First-principles data

crystal & space group & method & distance to the next valence band [eV] \\
\hline
La$_3$BS$_6$ & Cmc2$_1$ & r2SCAN meta-GGA & 0.10 \\
LiTlZrBr$_6$ & P-31c & r2SCAN+rVV10 & 0.50 \\
C12H26N8O10Pt & P-1 & r2SCAN+rVV10 & 0.00 \\
Sr$_{10}$Mg$_5$WMo$_4$O$_{30}$ & P-1 & r2SCAN meta-GGA & 0.00 \\